Simulation summary

crystal; space group; case; functional; remark; result
densified amorphous SiO2 network; -; reaction Si-O + NH3 → Si-NH2 + H-O of one molecule with one Si-O bond, at one 1.64 Å bond picked for a low transition state, with the attacked Si bonded to 4 O, and the leaving O to 2 Si at an angle of 122° to the bond; rev-vdW-DF2 on r²SCAN+rVV10 geometries; "not checked against measurements; the glass is a bond-switching model"; relative energy ΔE of the reactant complex (free gas + empty glass = 0) -0.33 eV
In2O3 (amorphous); -; "O atom (bonded to 4 In; 3.76 Å from the defect) at interstitial H (charge +1; as a hydroxyl; nearest metals In at 2.4 Å, In at 2.7 Å, In at 2.7 Å, In at 2.8 Å and In at 2.8 Å)"; r²SCAN; "not checked against measurements; a learned potential made the glass; without the cell's charged background, about 0.2 eV higher per unit of positive charge; with the core hole its sign may differ"; "initial-state contribution to the O 1s binding energy shift from the average over O atoms in the defect-free film 0.07 eV; initial-state O 1s core-level binding energy shift relative to the same atom in the defect-free structure 0.13 eV"
aqueous reaction H5FO9Si6 (SMILES F[Si]12O[SiH]3O[SiH]4O[SiH](O3)O[SiH](O[SiH](O4)O1)O2) + H2O → H7FO10Si6 (SMILES O[SiH]1O[SiH]2O[SiH](O1)O[SiH]1O[SiH](O2)O[Si](O)(F)O1); -; undissociated molecules at 1 mol/L in pure water, no explicit solvent; PBE0-D3(BJ)/SMD//B3LYP-D4; checked against only a few measurements; ΔrG(25 °C) 5.7 kJ mol⁻¹
gaseous SiMe2(OSiMe3)2; -; name: octamethyltrisiloxane; binary-encounter-Bethe (BEB) theory on G0W0 levels//ωB97X-D3(BJ); not checked against measurements; electron energy at the peak of the ionisation cross section 72 eV
alpha-Al2O3; -; copper interstitial defect (Cu_i), charge +2, 1 unpaired electron, no free-carrier scattering, 1e20 defects/cm³, averaged over directions; PBEsol (partly with r²SCAN force constants) + T-matrix and Boltzmann transport; "the same calculation in r2SCAN missed its lab check on dopants that give free carriers; the defect's scattering is probably a little low; leaves out scattering by the defect's spin or reorientation; sensitive to a small gap between the defect's levels"; "decrease in the lattice contribution to the thermal conductivity at 300 K 31 %; defect-induced thermal resistivity at 300 K 12 m K/kW"
B solute at the CSL-matched Rh(111)‖Ti(0001) interface; -; one solute atom per 1.00 nm², matched at 16:13 surface cells, rotated by 13.9°, Ti strained by 1.6% and 1.6%; r²SCAN; "not checked against measurements; an idealized interface, with no sites tried inside the Ti; a lower structure may exist; a lower, rearranged form on a fracture surface isn't counted; the conductor would break within itself first"; free-surface segregation energy from an interstitial site in bulk Rh (negative if bound) (solute on the Ti fracture surface) 0.90 eV
4H-SiC; P63mc; C on Si's site next to Ti on Si's site, 4H polytype, charge -1, spin 1/2, on the quasi-cubic site of Si and the quasi-cubic site of Si, about C1 symmetry, nucleus: Si with 4 C at 1.84 to 1.91 Å, 3.01 Å from the atom with the most spin; HSE06; -; "net spin within the atom's Voronoi cell 0.008 electrons; Ns↑ − Ns↓ in the atom's PAW sphere 0.001 electrons; integrated d spin density inside the atomic PAW sphere 0.001 electrons"
a-GaZnO (Ga:Zn = 1:5); -; O atom (bonded to 4 Zn at 1.94 to 2.06 Å) (the higher in coupling of 2 such), defect-free, quenched sample 4; r²SCAN; "such values missed their lab check; a learned potential made the glass"; "nuclear quadrupole coupling constant C_Q of ¹⁷O 3.11 MHz; asymmetry ηQ of the quadrupole coupling tensor 0.10"
w-ZnO:Cd with Cd at 8.33% of cation sites; -; (0001) film at -3% biaxial strain, one quasi-random Zn44Cd4O48 cell; r²SCAN; not checked against measurements; "a 3.169 Å; lattice constant c 5.411 Å"
C-type Y2O3; -; hafnium–calcium defect pair (Hf_Y–Ca_Y), charge +1, spin 1/2, on the Y site with 6 O at a mean 2.28 Å and the Y site with 6 O at a mean 2.28 Å, about C1 symmetry, nucleus: O with 3 Y at 2.24 to 2.29 Å and 1 Ca at 2.35 Å, 2.95 Å from the atom with the most spin; r²SCAN on HSE06 geometries; in a test radical the isotropic part was over 25% off the all-electron value; "Fermi contact hyperfine coupling a_iso of ¹⁷O -4.80 MHz; axial component of the ¹⁷O hyperfine tensor, (A∥ − A_iso)/2 -6.76 MHz"
aqueous etching of the B–O linkage of the cluster B(OH)F-OSi(OH)3, modelling borosilicate glass, by OH⁻ and N(CH3)4⁺; -; 3 further explicit waters, etchant at 1 mol/L, its parts already together, associative path; LC-ωPBE-D3(BJ)/SMD//B3LYP-D4; this method missed its lab check; "Gibbs free energy barrier at 25 °C (largest rise from the reactants or any preceding minimum) 62.7 kJ mol⁻¹; decadic logarithm of the Eyring–Polanyi rate per bond in s⁻¹ at 25 °C with the pre-formed etchant complex at 1 mol dm⁻³ 1.8"
amorphous In-Ga oxide (In:Ga = 2:1); -; O atom (bonded to 1 In and 2 Ga at 1.86 to 2.15 Å) (the lower in coupling of 2 such), defect-free, quenched sample 4; HSE06 on r²SCAN geometries; "such values missed their lab check; a learned potential made the glass"; nuclear quadrupole coupling constant C_Q of ¹⁷O 6.02 MHz